Crystal  Symmetry  System  Theory  Remark  Result
cryolite-type VNa3F6  -  Hf replacing vanadium (Hf_{V}), 1/4 substitution  r2SCAN+D3(BJ)  -  substitutional energy -2.47 eV
W4C3  I4/mmm, No. 139  -  HSE06  -  density of states N(E) averaged over approximately E_F ± 0.4 eV 0.320 states/eV per atom
PtSnS2Se2  C2/m, No. 12  atomically thin sheet, 2L  mTASK  -  absorbed-to-incident intensity ratio I_abs/I_0 at 589 nm (free-standing film) 0.841 %; absorbed-to-incident intensity ratio I_abs/I_0 at 193 nm (free-standing film) 19.30 %
RhAsTe  Pca21  (010) surface, 12.3 Å film  HSEsol  -  ionisation energy 5.30 eV
AlNdH6(11-20) surface  R-3m, No. 166  15.7 Å thick film  PBEsol+SOC  doubtful  ionisation energy 4.79 eV
Rh5Cr2(001) surface  C2/c, No. 15  10.1 Å thick film  PBEsol  -  workfunction 4.56 eV
SrNi2Si2  I4/mmm  -  r²SCAN  -  ΔE_f -0.56 eV atom⁻¹
RhRb2F6  P-3m1, No. 164  -  PBEsol  -  density of states N(E) averaged over approximately E_F ± 0.2 eV 0.836 states/eV per atom; spin polarization ratio near the Fermi energy -98.36 %; highest spin magnetic moment among all atomic sites 0.586 μB